We ran DFT-PBE on YPt₂Pb₂ (I4/mmm, #139) and found that its D(E) averaged from about 0.2 eV below to about 0.2 eV above E_F is 0.592 states/eV per atom.
When Pb₉TiO₁₁ (P4, #75) is calculated with PBE+D3(BJ), the calculated bandgap is 1.7 eV.
We ran revPBE on HgZnGa₄S₈ (C2, #5) and found that its calculated bandgap is 1.7 eV.
We ran DFT-PBE on HgZnTe₂ (P3m1, #156) (+0.5% uniaxial strain along [0001]) (remark: without LO-TO splitting) and found that its top zone-centre optical mode is 174 cm-1.
We ran DFT-PBE on Heusler FeCo₂In (Fm-3m, #225) (at 6 GPa) and found that its net magnetic moment μ is 1.3 Bohr magnetons per atom.
We ran PBE+D3 on Li₂SrSnS₄ (I-42m, #121) (at 1 GPa) and found that its m_e* is 0.76 m_0.
We ran DFT-PBEsol on GeSiO₄ (P2₁, #4) (+1.6% biaxial strain in the (001) plane, other dimensions held) and found that its calculated bandgap is 4.1 eV.
When WRuIrCo (Pmmm, #47) (+1.5% uniaxial strain along [100], other dimensions held) is calculated with DFT-PBEsol, the min. optical phonon freq. at Γ (imag. as negative) is 92.82 cm-1.
We ran DFT-PBEsol on a two-dimensional (2D) nanosheet of WTeSe and found that its lattice constant a is 3.376 angstrom, its length of lattice vector b is 5.824 angstrom, its avg. NN distance r_NN is 2.584 angstrom, its out-of-plane distance between the outermost atoms is 3.764 angstrom, its minimum first-shell distance around W is 2.523 angstrom and its longest W bond length in the first coordination shell is 2.709 angstrom.
When YScIn₄N₆ (Cm, #8) is calculated with DFT-r2SCAN, the m_e* is 0.34 m_0.
We ran WC on half-Heusler TiPtGe (F-43m) (+1.6% biaxial strain in the (001) plane) and found that its direction-averaged hole mass m_h (harmonic mean) is 0.637 m_0.
When Sr2CaTi3O9 (P4/mmm) is calculated with DFT-PBEsol, the lattice constant a is 3.879 angstrom, the lattice parameter c is 11.63 angstrom, the density is 4.770 g/cc, the avg. NN distance r_NN is 2.093 angstrom, the minimum first-shell distance around Sr is 2.743 angstrom and the longest Sr bond length in the first coordination shell is 2.765 angstrom.
We ran WC on vanadium carbide (P-6m2, #187) and found that its net magnetic moment μ is 0.3 Bohr magnetons per atom.
We ran PET-OMat-S (machine-learned potential) on antiperovskite Co₃SnC (Pm-3m, #221) (+1.2% biaxial strain in the (001) plane) and found that its energy relative to the unstrained structure is 3.214 meV per atom and its mean in-plane stress (negative in compression) is 3.731 GPa.
We ran DFT-PBEsol on TlNdTe₂ (R-3m, #166) (on the lattice of CsNdTe2) and found that its net magnetic moment μ is 0.8 Bohr magnetons per atom.
When Mn6SiSnC2 (P4/mmm) (+1.2% biaxial strain in the (001) plane) is calculated with DFT-PBEsol (remark: doubtful), the energy relative to the unstrained structure is 5.459 meV per atom.
We ran DFT-r2SCAN on TaVWN3 (Amm2) (+1.2% uniaxial strain along [001]) and found that its D(E) averaged from about 0.2 eV below to about 0.2 eV above E_F is 0.426 states/eV per atom, its energy relative to the unstrained structure is 2.552 meV per atom and its axial stress under uniaxial loading (tensile positive) is 6.925 GPa.
We ran optB88-vdW on FeCo6Pt7 (P4/mmm) and found that its net magnetic moment μ is 1.2 Bohr magnetons per atom.
We ran BLYP on a two-dimensional (2D) nanosheet of lead telluride and found that its calculated bandgap is 1.3 eV.
We ran rVV10 on SnGeO4 (P-3m1) (+2% biaxial strain in the (0001) plane) and found that its energy relative to the unstrained structure is 10.48 meV per atom and its mean in-plane stress (negative in compression) is 6.676 GPa.
We ran DFT-r2SCAN on GeSi4C4Sn (P3m1) (remark: doubtful: it includes the strain energy of another functional's geometry) and found that its heat of formation is 0.3 eV/atom.
We ran DFT-HSE06 on a two-dimensional (2D) nanosheet of molybdenum ditelluride (+1.2% biaxial strain in its plane) and found that its electron affinity χ is 3.8 eV.
When CoIr (P4mm) is calculated with PET-OMat-S (machine-learned potential), the heat of formation is 0.0 eV/atom.
We ran DFT-PBEsol on In₂GaAl₃N₆ (Cm, #8) (-2.25% biaxial strain in the (001) plane) and found that its lattice constant a is 11.76 angstrom, its length of lattice vector b is 3.172 angstrom, its lattice parameter c is 7.845 angstrom, its density is 5.442 g/cc, its avg. NN distance r_NN is 1.926 angstrom and its minimum first-shell distance around N is 1.858 angstrom.